Simulation summary

NbNi (space group Pmma) / LDA (remark: doubtful: it includes the strain energy of another functional's geometry) / formation energy per atom: -0.17 eV/atom; vs experimental value: NbNi (phase not stated): formation enthalpy -45.2 kJ/mol, or -0.234 eV/atom
KNp₂Se₆ (space group No. 71) / PBEsol / formation energy per atom: -0.92 eV/atom